DFT results

Within HSE06, Vac$_{\mathrm{Y}}$ in cubic Y$_{2}$O$_{3}$ (Ia-3, No. 206) (charge +2, spin 3/2, on the Y site with 6 O at a mean 2.28 Å, about C2 symmetry, nucleus: Y with 6 O at 2.23 to 2.32 Å, 2.28 Å from the atom with the most spin, mean of 2 alike) (remark: the state is in doubt; the ground state is unsure) is found to have a spin density integrated over the atom's Voronoi cell of -0.002 electrons, an integrated s spin density inside the atomic PAW sphere of -0.001 electrons, a p-orbital spin population in the atom's PAW sphere of -0.001 electrons, a d-projected spin magnetization within the atom's PAW sphere of -0.004 electrons and a f-projected spin magnetization within the atom's PAW sphere of 0.001 electrons.
Within scalar-relativistic PBE0, an isolated Ar⁰–Mo⁰ atom pair (lowest electronic state found, relative to the separated-atom limit) (remark: not checked against measurements) is found to have a two-body interaction energy at 0.25 Å separation of 8145.8 eV, a two-body interaction energy at 0.3 Å separation of 5377.6 eV, a two-body interaction energy at 0.35 Å separation of 3751.4 eV, a two-body interaction energy at 0.4 Å separation of 2618.3 eV, a two-body interaction energy at 0.45 Å separation of 1867.3 eV and a two-body interaction energy at 0.5 Å separation of 1374.6 eV.
Within r²SCAN, Pd$_{5}$CdAs (P4/mmm, No. 123) (relaxed using the r2SCAN functional) is found to have a v$_{F}$ (Fermi-surface average) of 7.25 ×10⁵ m/s.
indium-doped germanium (Fd-3m) with a substitutional dopant concentration of 6.8×10²⁰ cm⁻³ (1.56 at.%) (periodically repeated neutral dopants, lattice constants fixed at the undoped r2SCAN values, no SOC, L-point conduction band edge) was studied in LAK on r2SCAN geometries (remark: not checked against measurements), where its number of free holes per dopant atom equals 1.
One CO2 molecule in amorphous silicon oxycarbide with 9% C and no H (modelled as Si42C10O64) (at one cell's bottleneck, centred 2.83 Å from the nearest atom of the undisturbed glass, closest contact C to O 2.84 Å, at the transition state) was studied in r2SCAN+rVV10 (remark: the glass is a bond-switching model; for the intact gas, which may also react with the glass; one of the path's saddles is unconfirmed, so the barrier may be too low), where its net molecular charge (Bader) equals -0.01 e, its greatest distance between bonded atoms of the molecule equals 1.169 Å, its max. glass-atom displacement equals 0.04 Å and its energy cost of deforming the glass equals 0.01 eV.
The reaction Ni(Me2amd)2* → Ni vacancy + Ni(Me2amd)2(g) (Me2amd = N,N'-dimethylacetamidinate) at a top Ni atom (originally bonded to 5 Cl) on NiCl$_{2}$ (10-14) surface (1.44 nm² slab cell) was studied in HSE06-D3(BJ)//r2SCAN+rVV10 (remark: not checked against measurements), where its energy required for desorption of the etch product equals 3.31 eV.
Within optB88-vdW//rev-vdW-DF2, adsorbed SiH$_{3}$N(C(CH$_{3}$)(NCH$_{3}$))(CH$_{3}$) on the (10-15) surface of ruthenium (remark: the same calculation in rev-vdW-DF2 missed its lab check on binding energies) is found to have a ΔG$_{ads}$ (harmonic approximation, 200 °C, 10 Pa) of -2.78 eV, a ΔG$_{ads}$ (harmonic approximation, 300 °C, 10 Pa) of -2.43 eV and a ΔG$_{ads}$ (harmonic approximation, 400 °C, 10 Pa) of -2.09 eV.
Within LDA, monoclinic P21/c ZrO$_{2}$ with 6.25% cation-site Ag doping and 4.69% of O sites vacant for charge compensation (σ = 0, single SQS configuration, Zr$_{30}$Ag$_{2}$O$_{61}$) (remark: not checked against measurements) is found to have an average high-frequency dielectric constant ε$_{∞}$ of 5.30.
TiSi2 (Fddd) (C54 structure, axes b < a < c, in compression along [001], other stresses relaxed) was studied in r²SCAN, where its lowest normal-mode frequency of a small supercell at 10% compression strain (center-of-mass translations omitted, negative for an unstable mode) equals 3.73 THz and its lowest normal-mode frequency of a small supercell at 14% compression strain (center-of-mass translations omitted, negative for an unstable mode) equals 2.05 THz.
pyridine adsorbed on amorphous HfO2 with 6.7 OH per nm² (adsorbed without dissociation, 0.84/nm²) was studied in RPBE-D3//r2SCAN+rVV10 (remark: not checked against measurements; one small patch, and a learned potential made the glass), where its E$_{ad}$ (negative values indicate attraction to the surface) equals -1.26 eV.
the saddle point for the gas-phase Sn(CH$_{3}$)$_{4}$ + AlH$_{3}$ → SnH(CH$_{3}$)$_{3}$ + AlH$_{2}$(CH$_{3}$) ligand-exchange reaction (via the spin-singlet route) was studied in ωB97X-D3(BJ), where its r(Al–C) for the bond being formed equals 2.07 Å and its Mayer's bond order for the nascent aluminum-carbon bond equals 0.71.
Within HSE06 on r2SCAN geometries, Al-substituted 3C-SiC (F-43m, 1.56% of the Si sublattice, dopant concentration 7.6×10²⁰ cm⁻³) (periodic dopants in the neutral charge state, lattice vectors of the r2SCAN-relaxed undoped host, spin-orbit effects omitted) (remark: not checked against measurements) is found to have an energy of the lowest VBM-derived level in the doped crystal relative to the undoped VBM of -0.348 eV, a share of the valence-band-edge spectral weight in the lowest split level of 10 %, an energy shift upon doping of the second-lowest component of the split valence band maximum of 0.100 eV and a spectral weight w of the second-lowest-lying state split from the VB edge of 89 %.
A surface O atom (bonded to Si, and to Al of the adsorbate; 2.2 Å below the adsorbate-free surface's top heavy atom) beside reacted AlMe3 (split into C2H6Al (on O) and CH3 (on Si)) on am-SiO$_{2}$ with a surface OH concentration of 4.1 per nm² (adsorbed at a surface density of 0.69 × 10¹⁴ per cm²) was studied in PBEsol ΔSCF on r2SCAN+rVV10 geometries (remark: its lab check passed, but had no case like this; one small patch, and a learned potential made the glass; the surface is metastable, as it has a lower form; other products may be lower), where its O 1s XPS binding energy referred to the vacuum level of the surface before adsorption and calibrated to a single measured peak equals 536.61 eV and its oxygen 1s core-electron binding energy shift (ΔCEBE) from the same level in the substrate equals -1.55 eV.
Within r2SCAN-D4/SMD//B3LYP-D4, the wet-etch step in which HF and H$_{3}$O⁺ in water jointly break the Si-Ge bond of the SiGe cluster model SiH$_{2}$(GeH$_{3}$)-GeH$_{3}$ (direct reaction with 1 M pre-associated etchant without forming an adduct, 3 extra explicit solvent waters) (remark: this method missed its lab check; the change with temperature is unreliable; ωB97M-V's barriers for Ge and SiGe are far above those from measured etch rates) is found to have a log10 of the per-bond transition state theory rate in s⁻¹ at 80 °C with 1 M preformed etchant complex of -7.4.
Within PBEsol on r2SCAN+rVV10 geometries, TiO$_{2}$ (anatase, 16 f.u.) with Ca on 1 of the Ti sites and 2 H in interstitial positions (stress-free C2 structure, lowest-energy arrangement identified, parent anatase axes, a ≤ b) (remark: not checked against measurements) is found to have an avg. O Born effective charge (BEC, aa component) of -3.04 e, an avg. O Born effective charge (BEC, bb component) of -3.04 e, a Born effective charge along c averaged over all O ions of -2.71 e, an avg. H Born effective charge (BEC, aa component) of 0.56 e, an avg. H Born effective charge (BEC, bb component) of 0.56 e and a Born effective charge along c averaged over all H ions of 0.36 e.
A surface Ga atom (bonded to 4 N, and to Hf of the adsorbate; 1.2 Å below the adsorbate-free surface's top heavy atom) beside the adsorbed product of the step HfCl4 → HfCl3* + Cl* on clean (10-10)-oriented GaN surface (adsorbed at a surface density of 1.01 × 10¹⁴ per cm²) was studied in PBEsol ΔSCF on r2SCAN+rVV10 geometries (remark: its lab check passed, but had no case like this; its calibration, in a metal, may not carry over; the product may have lower forms), where its Ga 2p3/2 XPS binding energy referred to the vacuum level of the surface before adsorption and calibrated to a single measured peak equals 1121.97 eV.